Relaxed structures from a DFT study of these cases:
- solid Lu(C8H17N2)3 (C8H17N2 has SMILES CC[N-]C(C)=NC(C)(C)C); molecular crystal, hypothetical packing copied from the Gd analogue
- gaseous Lu(C8H17N2)3 (C8H17N2 has SMILES CC[N-]C(C)=NC(C)(C)C); hypothetical packing copied from the Gd analogue

They can include metastable forms, forms that only their symmetry keeps from distorting, and reference structures, such as a clean host or a free molecule. Many lattices were held, and may come from another functional.

The crystal (Lu(C8H17N2)3), relaxed in rev-vdW-DF2 with the lattice free:
{"group": "P2_1/c", "cell": {"a": 9.544, "b": 19.236, "c": 16.553, "beta": 114.8}, "sites": [["C", "4e", 0.0096, 0.6067, 0.4839], ["C", "4e", 0.0286, 0.0627, 0.3851], ["C", "4e", 0.0551, 0.051, 0.3006], ["C", "4e", 0.0682, 0.121, 0.259], ["C", "4e", 0.0818, 0.6017, 0.5844], ["C", "4e", 0.088, 0.5137, 0.2675], ["C", "4e", 0.0999, 0.6324, 0.9499], ["C", "4e", 0.1121, 0.238, 0.9351], ["C", "4e", 0.1162, 0.17, 0.8865], ["C", "4e", 0.1259, 0.1907, 0.7993], ["C", "4e", 0.1866, 0.6942, 0.9363], ["C", "4e", 0.2623, 0.1275, 0.9416], ["C", "4e", 0.2959, 0.5386, 0.5756], ["C", "4e", 0.3141, 0.0751, 0.6198], ["C", "4e", 0.3288, 0.7259, 0.8503], ["C", "4e", 0.3363, 0.0227, 0.3589], ["C", "4e", 0.3456, 0.6839, 0.2033], ["C", "4e", 0.3602, 0.7046, 0.3974], ["C", "4e", 0.387, 0.2279, 0.1931], ["C", "4e", 0.3983, 0.0886, 0.412], ["C", "4e", 0.3997, 0.0121, 0.6075], ["C", "4e", 0.4313, 0.0066, 0.135], ["C", "4e", 0.4461, 0.7486, 0.2445], ["C", "4e", 0.452, 0.7092, 0.6671], ["H", "4e", 0.006, 0.6167, 0.8862], ["H", "4e", 0.0083, 0.0543, 0.0459], ["H", "4e", 0.0146, 0.2296, 0.3914], ["H", "4e", 0.0204, 0.2183, 0.7551], ["H", "4e", 0.0232, 0.0124, 0.4156], ["H", "4e", 0.0394, 0.651, 0.26], ["H", "4e", 0.049, 0.6453, 0.9967], ["H", "4e", 0.0736, 0.5028, 0.329], ["H", "4e", 0.0819, 0.5899, 0.1318], ["H", "4e", 0.0878, 0.1117, 0.1989], ["H", "4e", 0.0896, 0.6338, 0.4621], ["H", "4e", 0.0997, 0.2293, 0.9974], ["H", "4e", 0.101, 0.134, 0.0437], ["H", "4e", 0.1057, 0.0362, 0.7405], ["H", "4e", 0.1069, 0.7397, 0.9149], ["H", "4e", 0.12, 0.0939, 0.4355], ["H", "4e", 0.1389, 0.1444, 0.764], ["H", "4e", 0.1624, 0.1537, 0.3045], ["H", "4e", 0.1774, 0.5874, 0.9762], ["H", "4e", 0.1888, 0.066, 0.5891], ["H", "4e", 0.1925, 0.5456, 0.2841], ["H", "4e", 0.2172, 0.507, 0.5187], ["H", "4e", 0.2196, 0.2322, 0.4517], ["H", "4e", 0.2257, 0.7005, 0.1633], ["H", "4e", 0.2259, 0.2248, 0.8128], ["H", "4e", 0.2509, 0.6762, 0.3802], ["H", "4e", 0.2625, 0.0785, 0.9073], ["H", "4e", 0.2723, 0.1147, 0.0086], ["H", "4e", 0.28, 0.709, 0.0014], ["H", "4e", 0.312, 0.1164, 0.427], ["H", "4e", 0.3144, 0.2253, 0.6698], ["H", "4e", 0.3344, 0.6951, 0.6192], ["H", "4e", 0.3367, 0.1946, 0.2284], ["H", "4e", 0.3397, 0.1218, 0.5897], ["H", "4e", 0.3402, 0.5804, 0.5458], ["H", "4e", 0.3456, 0.6461, 0.253], ["H", "4e", 0.3495, 0.0863, 0.691], ["H", "4e", 0.3554, 0.0005, 0.5353], ["H", "4e", 0.366, 0.1571, 0.9495], ["H", "4e", 0.3702, 0.534, 0.1377], ["H", "4e", 0.3801, 0.1992, 0.1341], ["H", "4e", 0.3861, 0.6566, 0.1586], ["H", "4e", 0.3912, 0.0494, 0.1644], ["H", "4e", 0.4092, 0.7133, 0.4699], ["H", "4e", 0.439, 0.6713, 0.3826], ["H", "4e", 0.4409, 0.1241, 0.3749], ["H", "4e", 0.4815, 0.1609, 0.8086], ["H", "4e", 0.4842, 0.0239, 0.8097], ["H", "4e", 0.491, 0.0289, 0.0965], ["H", "4e", 0.4928, 0.2399, 0.868], ["H", "4e", 0.4972, 0.0768, 0.4756], ["Lu", "4e", 0.2452, 0.5994, 0.7663], ["N", "4e", 0.0265, 0.6292, 0.6396], ["N", "4e", 0.187, 0.0051, 0.3156], ["N", "4e", 0.2166, 0.5676, 0.6259], ["N", "4e", 0.2468, 0.6781, 0.8713], ["N", "4e", 0.3747, 0.7056, 0.7877], ["N", "4e", 0.4353, 0.5246, 0.8529]]}

A free molecule (24 C, 51 H, 1 Lu and 6 N atoms), relaxed in rev-vdW-DF2:
82
pbc="F F F"
H 4.845 1.225 0.785
H 3.529 1.117 -0.414
H 3.737 -0.181 0.783
H -2.31 -2.723 0.706
H -3.342 -3.637 -0.431
H -1.606 -3.39 -0.784
H -0.456 -3.066 4.218
H -1.262 -1.994 3.042
H 0.331 -1.547 3.689
H -1.642 -0.029 4.299
H -2.937 1.164 4.578
H -1.236 1.647 4.724
H -1.663 3.547 2.838
H -3.357 3.011 2.863
H -2.446 3.018 1.331
H -2.774 -0.595 2.106
H -3.076 0.683 0.905
H -4.006 0.656 2.435
H -2.418 3.37 -1.855
H -1.125 4.585 -1.967
H -1.33 3.633 -0.472
H -1.299 2.285 -4.09
H 0.4 1.775 -3.977
H -0.016 3.508 -4.005
H 1.046 2.959 -0.489
H 1.27 3.963 -1.956
H 1.783 2.254 -1.951
H 1.094 -0.188 -2.969
H 2.515 -0.661 -3.953
H 2.743 0.142 -2.375
H 0.249 -2.532 -3.119
H 1.257 -3.93 -2.674
H 1.676 -2.964 -4.105
H 4.188 -1.694 -1.537
H 4.055 -2.414 -3.165
H 3.741 -3.405 -1.726
H 1.553 2.191 3.998
H 1.303 3.495 2.831
H -0.05 2.946 3.85
H -3.018 0.059 -3.363
H -3.845 0.736 -1.955
H -2.871 1.795 -3.004
H 2.239 -4.387 -0.981
H 0.871 -4.767 0.094
H 2.441 -4.34 0.785
H 2.951 2.732 1.411
H 3.214 1.471 2.628
H -3.067 -1.873 -2.157
H -3.773 -1.201 -0.676
H 1.327 -3.593 2.589
H -0.26 -3.988 1.906
N 1.504 1.176 1.409
N -1.734 -0.696 -1.001
N 0.648 -2.24 1.108
N -0.68 1.03 1.969
N -0.628 1.203 -1.511
N 1.552 -1.722 -0.896
C 3.802 0.908 0.632
C -2.508 -2.922 -0.359
C -0.288 -2.396 3.36
C -1.932 1.021 4.149
C -2.37 2.822 2.411
C -3.019 0.472 1.983
C -1.379 3.588 -1.571
C -0.331 2.521 -3.629
C 1.016 2.956 -1.59
C 2.122 -0.58 -2.928
C 1.285 -2.908 -3.076
C 3.613 -2.402 -2.155
C 0.823 2.614 3.288
C -2.923 0.803 -2.555
C 1.75 -4.117 -0.045
C 2.865 1.638 1.588
C -2.837 -1.629 -1.099
C 0.387 -3.138 2.214
C -1.946 1.357 2.643
C -0.378 2.534 -2.086
C 2.141 -1.947 -2.225
C 0.511 1.592 2.217
C -1.729 0.46 -1.69
C 1.327 -2.665 0.028
Lu 0.164 -0.203 0.177

A free molecule (24 C, 51 H, 1 Lu and 6 N atoms), relaxed in rev-vdW-DF2:
82
pbc="F F F"
H -3.286 2.583 2.706
H -3.098 1.179 1.622
H -2.224 2.688 1.268
H 2.509 0.269 -2.569
H 2.72 -0.534 -4.152
H 1.154 0.213 -3.715
H 1.875 3.15 1.351
H 1.163 4.457 0.377
H 2.937 4.358 0.564
H 3.863 1.332 1.515
H 4.938 0.117 2.258
H 3.692 0.919 3.236
H 2.276 -2.581 2.466
H 2.663 -1.509 3.831
H 3.977 -2.214 2.865
H 4.411 -1.538 0.518
H 3.371 -0.334 -0.296
H 2.714 -1.939 0.11
H -0.243 -4.561 1.095
H -1.486 -4.42 2.358
H -0.16 -3.227 2.269
H -3.321 -3.058 -0.682
H -3.428 -4.264 0.629
H -2.271 -4.494 -0.697
H -1.817 -1.367 2.291
H -3.137 -2.576 2.388
H -3.152 -1.331 1.108
H -2.585 -0.665 -1.882
H -4.141 0.113 -2.305
H -3.438 0.34 -0.68
H -1.522 0.395 -3.886
H -1.633 2.146 -4.196
H -3.093 1.139 -4.297
H -3.534 2.818 -0.918
H -4.308 2.577 -2.508
H -2.901 3.649 -2.356
H 0.334 0.392 4.629
H 2.079 0.331 4.28
H 1.183 1.86 4.126
H -0.153 -3.972 -2.555
H 1.275 -4.068 -1.517
H -0.304 -4.616 -0.904
H -1.08 3.756 -3.02
H 0.652 3.452 -3.289
H 0.131 4.467 -1.932
H -1.758 0.891 3.728
H -0.916 2.418 3.406
H 1.08 -2.291 -3.516
H 2.439 -2.249 -2.379
H 2.262 3.477 -1.692
H 2.978 2.207 -0.696
N -0.436 0.844 2.065
N 0.623 -1.436 -1.631
N 0.925 2.012 -0.907
N 1.559 -0.108 1.614
N -0.881 -2.052 -0.069
N -1.2 1.524 -1.448
C -2.569 2.029 2.081
C 2.013 -0.357 -3.326
C 2.016 3.764 0.447
C 3.907 0.506 2.242
C 2.961 -1.791 2.811
C 3.387 -1.139 0.456
C -0.848 -3.844 1.669
C -2.733 -3.74 -0.047
C -2.502 -1.995 1.7
C -3.198 0.242 -1.751
C -2.151 1.288 -3.745
C -3.341 2.709 -1.996
C 1.13 0.769 3.968
C 0.193 -3.861 -1.514
C -0.128 3.572 -2.519
C -1.384 1.544 2.908
C 1.548 -1.677 -2.719
C 2.09 2.86 -0.79
C 2.923 -0.607 1.823
C -1.707 -2.929 0.772
C -2.435 1.485 -2.242
C 0.775 0.481 2.526
C -0.051 -2.442 -1.046
C -0.158 2.353 -1.619
Lu -0.015 0.111 -0.065
